According to HISS, an O vacancy with added F near the interface of monoclinic HfO$_{2}$(001) on amorphous SiO$_{2}$ (depth in a-SiO$_{2}$ = 2.0 Å, relative to interface 1) (remark: one site in one model; a metastable level in HSE06; the passivant doesn't stay bonded at the defect; the same calculation in HSE06 missed its lab check) has a transition level above valence band of monoclinic HfO2 (+1/0) of 6.33 eV and a transition level above valence band of monoclinic HfO2 (0/-1) of 4.86 eV.